crystal  system  method  result
(2×1)-reconstructed Ge(100) surface with one OH/H pair on every dimer and all OH on the same side of the row  etch step (*Ge)2(*GeH)Ge(OH) + H2O(g) + H2O(g) → (*Ge)(*GeH)Ge(OH)2 + *GeH + H2O(g) (H2O breaking the Ge-Ge back bond, with a second H2O as the proton's relay), at the Ge that starts bonded to O at 1.80, Ge at 2.44, Ge at 2.45 and Ge at 2.52 Å, whose 2.45 Å bond breaks, 1.28 nm² cell  r²SCAN+rVV10  zero-point correction to the activation barrier (from the adsorbed state) -0.13 eV; zero-point correction to the transition-state energy (relative to the separated reactants) 0.06 eV; zero-point correction to the co-adsorption energy of both molecules before reaction 0.19 eV; zero-point correction to the reaction energy (from the separated reactants to the separated products) 0.00 eV
Si(100)-(2×1), with one H on each dimer atom  reaction Si-H* + CoCp2 → Si-C5H5* + CoH(C5H5) (ligand's swap with surface hydrogen), 1.18 nm² cell  r²SCAN+rVV10  zero-point correction to the activation barrier (from the adsorbed state) -0.02 eV; zero-point correction to the transition-state energy (relative to the separated reactants) -0.02 eV; zero-point correction to the adsorption energy before reaction 0.01 eV; zero-point correction to the reaction energy (from the separated reactants to the separated products) -0.05 eV